When Hf(N(CH$_{3}$)$_{2}$)2(NH$_{3}$)* → Hf(N(CH$_{3}$)$_{2}$)2* + NH$_{3}$* on Hf/N-terminated HfN(100) is calculated with RPBE//rev-vdW-DF2 (remark: this method puts whole depositions too far uphill), the reaction energy relative to isolated adsorbed species, without coadsorbate interactions is 0.00 eV.

We ran DFT-r2SCAN on the V$_\text{Ge}$–H$_\text{i}$ pair in quartz-type germanium oxide (charge -3) and found that its QTAIM charge of a single O atom 2.1 Å away from the defect centre is -1.27 e, its QTAIM charge of a single O atom 2.2 Å away from the defect centre is -1.22 e, its QTAIM charge of a single O atom 2.5 Å away from the defect centre is -1.22 e, its QTAIM charge of a single O atom 2.6 Å away from the defect centre is -1.22 e, its QTAIM charge of a single Ge atom 3.3 Å away from the defect centre is 2.44 e and its q$_{Bader}$(Ge) at 3.4 Å from the defect centre (mean of 2 atoms, lower-valued of 2 distinct sets there) is 2.43 e.